Computed values

Calculations on orthorhombic Sr2PdPtPb6 (Amm2, no. 38) with WC (remark: doubtful: it includes the strain energy of another functional's geometry) yield a formation energy of -0.39 eV per atom.
Calculations on LiReCl6 (C2/m) with hybrid DFT (HSE06) (remark: doubtful: it includes the strain energy of another functional's geometry) yield a formation energy of -0.94 eV per atom.
With DFT (r2SCAN), we obtain for tetragonal YFeSi (P4/nmm, no. 129) a formation energy of -0.51 eV per atom.
Calculations on rhombohedral BaPbTe2 (R3m, no. 160) with PET-MAD-S 1.6 (machine-learned potential) yield a formation energy of -1.26 eV per atom.
With PET-OMAD-S (machine-learned potential), we obtain for tetragonal Cu2TlInSe4 (I-4, no. 82) a formation energy of -0.30 eV per atom.
Calculations on tetragonal CoNiSi2 (P4mm, no. 99) with rMS-RPBEl (remark: doubtful: it includes the strain energy of another functional's geometry) yield a formation energy of -0.43 eV per atom.
With hybrid DFT (HSE06), we obtain for tetragonal SrCaHf2N4 (P4mm, no. 99) a formation energy of -1.43 eV per atom.
Calculations on cubic Ba2MnTeO6 (Fm-3m, no. 225) with DFT (r2SCAN) (remark: not the ground state) yield a formation energy of -2.32 eV per atom.
With r2SCAN+D3(BJ), we obtain for GaAlSb2 (P-4m2) (remark: doubtful: it includes the strain energy of another functional's geometry) a formation energy of -0.22 eV per atom.
Calculations on orthorhombic MgSn2Bi2 (Cmc2_1, no. 36) with DFT-PBEsol yield a formation energy of -0.06 eV per atom.
With BLYP, we obtain for tetragonal Hf3Mo2Pd (P4/mmm, no. 123) (remark: doubtful: it includes the strain energy of another functional's geometry) a formation energy of -0.31 eV per atom.
With rVV10, we obtain for trigonal Zn2Al2S2Se3 (P-3m1, no. 164) a formation energy of -0.79 eV per atom.
With DFT-PBEsol, we obtain for CrC2 (P6422) a formation energy of 1.08 eV per atom.
Calculations on orthorhombic TiNb2 (Cmmm, no. 65) with RPA@r2SCAN yield a formation energy of 0.06 eV per atom.
Calculations on tetragonal MgCdZn2Te4 (P-42m, no. 111) with DFT (r2SCAN) yield a formation energy of -0.67 eV per atom.
With SCAN, we obtain for monoclinic Rb2LaYO4 (P2/m, no. 10) (remark: doubtful: it includes the strain energy of another functional's geometry) a formation energy of -2.97 eV per atom.